First-principles data

r2SCAN+rVV10 gives Sr-hardystonite (Sr<sub>2</sub>ZnSi<sub>2</sub>O<sub>7</sub>) (face: (0 0 1)) a surface energy of the lowest termination of (001) of 1.33 J/m².
r2SCAN gives intermetallic SrAu<sub>2</sub>Al<sub>5</sub>(001) surface [Immm, No. 71] a work function of 3.40 eV.
HSE06, as a correction to r2SCAN+rVV10 predicts that ordered Hg<sub>0.75</sub>Zn<sub>0.25</sub>Te(110) surface [I-42m, No. 121] has an ionisation energy by HSE06 of 5.27 eV and an electron affinity by HSE06 of 4.67 eV.
r2SCAN gives MgHfB4 [P6/mmm] a density of 6.93 g/cm³, an energy above competing phases of 29 meV/atom, a cohesive energy of 6.07 eV/atom and a states at Fermi level of 0.11 per eV per atom.